{"formula": "Mg₂GeO₄", "sg": "Imma", "xc": "r2SCAN meta-GGA", "maximum directional lattice thermal conductivity at 300 K from the Boltzmann transport equation with r2SCAN [W m⁻¹ K⁻¹]": 22.98, "κ_L(isotopically pure)/κ_L(natural) − 1 (r2SCAN, 300 K) [%]": 2.88}
{"formula": "ordered Hg₀.₂Cd₀.₈S", "sg": "R3m", "xc": "r2SCAN+rVV10", "maximum directional lattice thermal conductivity at 300 K from the Boltzmann transport equation with r2SCAN [W m⁻¹ K⁻¹]": 2.30}
{"formula": "Cd2ZnS3", "sg": "Cmc21", "case": "temperature: 300", "xc": "r2SCAN meta-GGA", "maximum directional lattice thermal conductivity at 300 K from the Boltzmann transport equation with r2SCAN [W m⁻¹ K⁻¹]": 9.45, "Tr(κ_L)/3 of the isotopically pure material at 300 K (BTE, r2SCAN functional) [W m⁻¹ K⁻¹]": 9.34, "proportion of heat-carrying phonon scattering due to four-phonon interactions in an r2SCAN BTE calculation at 300 K [%]": 21.5, "mean free path above which phonons carry half of the heat at 300 K (Boltzmann transport, r²SCAN) [nm]": 183.0, "lattice thermal conductivity along the a axis at 300 K from the Boltzmann transport equation with r2SCAN [W m⁻¹ K⁻¹]": 8.44, "BTE-calculated b-direction phonon thermal conductivity κ_ph at 300 K in r2SCAN [W m⁻¹ K⁻¹]": 9.16}
{"formula": "alpha-Ga2O3", "sg": "R-3c", "xc": "r2SCAN meta-GGA", "maximum directional lattice thermal conductivity at 300 K from the Boltzmann transport equation with r2SCAN [W m⁻¹ K⁻¹]": 16.95, "κ_L(isotopically pure)/κ_L(natural) − 1 (r2SCAN, 300 K) [%]": 0.81}
{"formula": "Sm₃GaO₆", "sg": "Cmc2₁", "xc": "r2SCAN meta-GGA", "maximum directional lattice thermal conductivity at 300 K from the Boltzmann transport equation with r2SCAN [W m⁻¹ K⁻¹]": 6.23, "κ_L(isotopically pure)/κ_L(natural) − 1 (r2SCAN, 300 K) [%]": 0.98}
{"formula": "chalcopyrite MgGeP₂", "xc": "r2SCAN meta-GGA", "maximum directional lattice thermal conductivity at 300 K from the Boltzmann transport equation with r2SCAN [W m⁻¹ K⁻¹]": 25.86}
{"formula": "ZnSiAsP", "sg": "Cc", "case": "temperature: 300", "xc": "r2SCAN meta-GGA", "maximum directional lattice thermal conductivity at 300 K from the Boltzmann transport equation with r2SCAN [W m⁻¹ K⁻¹]": 23.93, "Tr(κ_L)/3 of the isotopically pure material at 300 K (BTE, r2SCAN functional) [W m⁻¹ K⁻¹]": 23.24, "proportion of the scattering of heat-conducting phonons due to four-phonon processes at 300 K with the r²SCAN meta-GGA [%]": 6.07, "mean free path above which phonons carry half of the heat at 300 K (Boltzmann transport, r²SCAN) [nm]": 377.2, "lattice thermal conductivity along the a axis at 300 K from the Boltzmann transport equation with r2SCAN [W m⁻¹ K⁻¹]": 22.78, "BTE-calculated b-direction phonon thermal conductivity κ_ph at 300 K in r2SCAN [W m⁻¹ K⁻¹]": 21.08}
{"formula": "Rb₃Ta(O₂)₄", "sg": "I4̄2m", "xc": "r2SCAN meta-GGA", "maximum directional lattice thermal conductivity at 300 K from the Boltzmann transport equation with r2SCAN [W m⁻¹ K⁻¹]": 0.80}
{"formula": "CuMg2AlTe4", "sg": "I-42m", "xc": "r2SCAN meta-GGA", "maximum directional lattice thermal conductivity at 300 K from the Boltzmann transport equation with r2SCAN [W m⁻¹ K⁻¹]": 7.26}
{"formula": "KLiBaZnF₆", "sg": "F4̄3m", "xc": "r2SCAN meta-GGA", "maximum directional lattice thermal conductivity at 300 K from the Boltzmann transport equation with r2SCAN [W m⁻¹ K⁻¹]": 1.87}
{"formula": "Hf₂N₂S", "sg": "Immm", "xc": "r2SCAN+rVV10", "maximum directional lattice thermal conductivity at 300 K from the Boltzmann transport equation with r2SCAN [W m⁻¹ K⁻¹]": 19.36}
{"formula": "MgZn₂BeO₄", "sg": "I4̄2m", "xc": "r2SCAN meta-GGA", "maximum directional lattice thermal conductivity at 300 K from the Boltzmann transport equation with r2SCAN [W m⁻¹ K⁻¹]": 30.22}